Simulation summary

At the r2SCAN+D3(BJ) level, GaOCl (P2<sub>1</sub>/m) shows an average nearest-neighbor distance at the 3-coordinate O site of 1.898 Å. According to DFT-r2SCAN, CuMg<sub>3</sub>Zn<sub>2</sub> (Amm2) (on the lattice of AgMg3Zn2) has a DOS near E<sub>F</sub> (about ±0.2 eV) of 0.247 states/eV per atom.